am-InGaZnO₄, O atom (bonded to 3 In and 1 Zn; 3.74 Å from the defect) at interstitial H (charge -1; as H on metal; nearest metals In at 1.8 Å, Zn at 2.0 Å, Ga at 2.9 Å, Ga at 3.0 Å and Ga at 3.2 Å) by LAK on r2SCAN geometries (remark: such values missed their lab check; a learned potential made the glass; usually not the lowest form at this charge; includes a lasting rearrangement of the glass) -> ¹⁷O quadrupolar coupling constant C_Q -2.30 MHz